Computed values

Calculations on the reaction MoO2Cl2 → MoO2Cl* + Cl* (dissociative adsorption) on clean Pt(111) (1.07 nm² cell) with r²SCAN+rVV10 (remark: its electronic state is in doubt; the saddle covers only a later part of the step; the saddle may be that of another motion) yield a q_Bader of the reacting Pt atom at the TS of 0.10 e, a q_Bader of the reacting Mo atom at the TS of 2.16 e and a q_Bader of the reacting Cl atom at the TS of -0.38 e.